Simulation summary

compound  case  method  remark  result
one W atom on free-standing monolayer h-BN with a single B vacancy, at 4% biaxial tension  where it lands, in a periodic sheet of 71 atoms  r²SCAN+rVV10  -  highest occupied level relative to vacuum on the atom side -3.99 eV; LUMO level, with the atom-side vacuum level as zero -1.94 eV
one Ta atom on free-standing pristine monolayer InSe  where it lands, in a periodic sheet of 64 atoms  r²SCAN+rVV10  -  highest occupied level relative to vacuum on the atom side -5.34 eV; LUMO level, with the atom-side vacuum level as zero -4.63 eV
one Bi atom on a freestanding ML h-BN membrane with a tetra-vacancy (N site and its three nearest-neighbour sites empty)  where it lands, in a periodic sheet of 68 atoms  HSE06+rVV10 on r²SCAN+rVV10 geometries  -  highest occupied level relative to vacuum on the atom side -6.22 eV; LUMO level, with the atom-side vacuum level as zero -4.58 eV
Cu/1H-MoTe2 free-standing monolayer with one Te2 double vacancy, both Te atoms of a column removed (one Cu atom)  where it lands, in a periodic sheet of 61 atoms  HSE06+rVV10 on r²SCAN+rVV10 geometries  -  highest occupied level relative to vacuum on the atom side -4.99 eV; LUMO level, with the atom-side vacuum level as zero -3.87 eV
one Al atom on free-standing monolayer h-BN with a 21.8° tilt boundary of pentagons and heptagons, with B-B bonds  where it lands from above, in a periodic sheet of 96 atoms  r²SCAN+rVV10  the cell has a second, opposite boundary  highest occupied level relative to vacuum on the atom side -3.96 eV; LUMO level, with the atom-side vacuum level as zero -2.87 eV
one K atom adsorbed on free-standing monolayer h-BN perforated by a six-atom (one-ring) hole  where it lands, in a periodic sheet of 66 atoms  HSE06+rVV10 on r²SCAN+rVV10 geometries  -  highest occupied level relative to vacuum on the atom side -4.43 eV; LUMO level, with the atom-side vacuum level as zero -2.43 eV
one Rh atom on free-standing monolayer 1T-PtSe2 with two Se vacancies, one in each face and as close as they can be  where it lands, in a periodic sheet of 46 atoms  HSE06+rVV10 on r²SCAN+rVV10 geometries  -  highest occupied level relative to vacuum on the atom side -5.71 eV; LUMO level, with the atom-side vacuum level as zero -4.54 eV
Re/1H-MoS2 free-standing monolayer with one S2 double vacancy, both S atoms of a column removed (one Re atom)  where it lands, in a periodic sheet of 79 atoms  HSE06+rVV10 on r²SCAN+rVV10 geometries  -  highest occupied level relative to vacuum on the atom side -5.57 eV; LUMO level, with the atom-side vacuum level as zero -4.52 eV
lone tin atom on a free-standing one-layer 1T-PtSe2 membrane with one missing Se atom in the top face  where it lands from above, in a periodic sheet of 47 atoms  r²SCAN+rVV10  -  highest occupied level relative to vacuum on the atom side -5.51 eV; LUMO level, with the atom-side vacuum level as zero -5.01 eV
one iron atom on free-standing monolayer 1H-WS2 with oxygen in place of one sulfur of the upper face  where it lands from above, in a periodic sheet of 81 atoms  r²SCAN+rVV10  -  highest occupied level relative to vacuum on the atom side -4.40 eV; LUMO level, with the atom-side vacuum level as zero -4.00 eV
single Hf adatom on a free-standing h-BN monolayer containing a single N vacancy  where it lands from above, in a periodic sheet of 71 atoms  r²SCAN+rVV10  -  highest occupied level relative to vacuum on the atom side -4.05 eV; LUMO level, with the atom-side vacuum level as zero -2.92 eV
one Ni atom on suspended single-layer h-BN with a 21.8° tilt GB made of 5-7 rings, N-N bonded  where it lands from above, in a periodic sheet of 96 atoms  HSE06+rVV10 on r²SCAN+rVV10 geometries  the cell has a second, opposite boundary  highest occupied level relative to vacuum on the atom side -5.75 eV; LUMO level, with the atom-side vacuum level as zero -2.23 eV
one Na atom on free-standing pristine monolayer 1T-HfSe2  where it lands, in a periodic sheet of 48 atoms  r²SCAN+rVV10  the spin state depends on the k-mesh  highest occupied level relative to vacuum on the atom side -4.25 eV; LUMO level, with the atom-side vacuum level as zero -4.18 eV
one hafnium atom on free-standing monolayer 1H-MoSe2 with a vacancy of one molybdenum and three of its selenium neighbours (cut from the upper face)  where it lands from above, in a periodic sheet of 77 atoms  HSE06+rVV10 on r²SCAN+rVV10 geometries  -  highest occupied level relative to vacuum on the atom side -5.77 eV; LUMO level, with the atom-side vacuum level as zero -4.99 eV
free-standing monolayer 1H-MoS2 with O in place of both S atoms of one column  in a periodic sheet of 81 atoms  HSE06+rVV10 on r²SCAN+rVV10 geometries  -  vacuum-referenced HOMO energy -6.43 eV; E_LUMO − E_vac -4.36 eV
one Cr atom on suspended single-layer 1H-MoS2 with a vacancy cluster of one Mo plus its six nearest-neighbour S atoms  where it lands, in a periodic sheet of 74 atoms  HSE06+rVV10 on r²SCAN+rVV10 geometries  -  highest occupied level relative to vacuum on the atom side -6.07 eV; LUMO level, with the atom-side vacuum level as zero -5.37 eV
isolated K atom on a suspended pristine 1T-HfS2 monolayer  where it lands, in a periodic sheet of 48 atoms  r²SCAN+rVV10  the spin state depends on the k-mesh  highest occupied level relative to vacuum on the atom side -3.94 eV; LUMO level, with the atom-side vacuum level as zero -3.87 eV
In/1H-MoS2 free-standing monolayer with one S2 double vacancy, both S atoms of a column removed (one In atom)  where it lands, in a periodic sheet of 79 atoms  HSE06+rVV10 on r²SCAN+rVV10 geometries  -  highest occupied level relative to vacuum on the atom side -5.57 eV; LUMO level, with the atom-side vacuum level as zero -4.41 eV
one Ca atom on free-standing monolayer 1H-WS2 with two neighbouring empty S columns  where it lands, in a periodic sheet of 77 atoms  HSE06+rVV10 on r²SCAN+rVV10 geometries  -  highest occupied level relative to vacuum on the atom side -5.12 eV; LUMO level, with the atom-side vacuum level as zero -3.90 eV
one Cu atom on free-standing monolayer h-BN with a single B vacancy, at 6% biaxial tension  where it lands, in a periodic sheet of 71 atoms  r²SCAN+rVV10  -  highest occupied level relative to vacuum on the atom side -6.11 eV; LUMO level, with the atom-side vacuum level as zero -5.08 eV
Pd/1H-WSe2 monolayer with one upper-face Se monovacancy (one Pd atom, no substrate)  where it lands from above, in a periodic sheet of 80 atoms  r²SCAN+rVV10  -  highest occupied level relative to vacuum on the atom side -5.26 eV; LUMO level, with the atom-side vacuum level as zero -3.79 eV